Simulation summary

Calculations on an O atom (bonded to 3 Ga and 1 Zn at 1.85 to 2.18 Å) in InGaZnO₄ quenched into the amorphous state at 3 K ps⁻¹ (defect-free, quenched sample 8) with r2SCAN (remark: such values missed their lab check; a learned potential made the glass) yield a ¹⁷O NMR quadrupolar coupling parameter C_Q of -2.40 MHz and a quadrupole asymmetry parameter η of 0.72.